HSE06 run on Ti₂Sm₂O₅S₂ (space group I4/mmm, no. 139) finished: electronic permittivity = 5.64, refractive index = 2.37, birefringence = 0.011, reflectance below the gap = 0.166, electronic polarisability = 24.4 Å³ per formula unit
r²SCAN+U and HSE06 run on K2NaMnO4 (space group Fddd) finished: strongest infrared line = 770 cm-1, strongest infrared line's intensity = 854 km/mol, total infrared intensity = 3276 km/mol, highest polar longitudinal frequency = 863 cm-1
r²SCAN run on TaInSr₂O₆ (space group P2₁/c, no. 14) finished: strongest infrared line = 581 cm-1, strongest infrared line's intensity = 1205 km/mol, total infrared intensity = 9973 km/mol, highest polar longitudinal frequency = 726 cm-1
r²SCAN run on ScAu2Al (space group Fm-3m) finished: superconducting temperature at other mu star (0.10) = 5.6 K, superconducting temperature at other mu star (0.16) = 4.3 K
r²SCAN + spin-orbit coupling run on Cu₂SrGeSe₄ (space group Ama2, no. 40) (remark: The undoped crystal's own electrons and holes change the coefficient by 10 μV/K or more up to 10¹⁹ per cm³ at 900 K, and the second set's often at heavier doping and lower temperature too. Those values hang on the gap, and on giving electrons and holes the same relaxation time. r2SCAN usually makes a gap too narrow. HSE06 gives these bands a gap of 1.70 eV) finished: undoped Seebeck coefficient (a, 600 K) = -14 μV/K, undoped Seebeck coefficient (a, 900 K) = -34 μV/K, undoped Seebeck coefficient (b, 600 K) = -529 μV/K, undoped Seebeck coefficient (b, 900 K) = -376 μV/K, undoped Seebeck coefficient (c, 600 K) = -571 μV/K, undoped Seebeck coefficient (c, 900 K) = -364 μV/K
r²SCAN+U run on MgCo3MnO8 (space group C2), at 300 K finished: lattice thermal conductivity = 24 W/(m K), isotopically pure lattice thermal conductivity = 24 W/(m K), lattice thermal conductivity in 100 nm grains = 15 W/(m K), lattice thermal diffusivity = 8.6 mm²/s, isochoric heat capacity = 2.78 MJ/(m³ K), heat capacity weighted anharmonic linewidth percent of frequency = 0.78
r²SCAN+rVV10 run on BiAgBaSe₃ (space group P2₁/m, no. 11), T = 300 K finished: frequency below which heat is carried in 100 nm grains (50%) = 29 cm-1, frequency below which heat is carried in 100 nm grains (90%) = 90 cm-1
r²SCAN run on crawfordite (Na₃SrCO₇P) (remark: signs depend on the cell's orientation) finished: second-harmonic coefficient (d23) = -0.32 pm/V, second-harmonic coefficient (d22) = 0.27 pm/V, second-harmonic coefficient (d16) = -0.14 pm/V, second-harmonic coefficient (d14) = -0.03 pm/V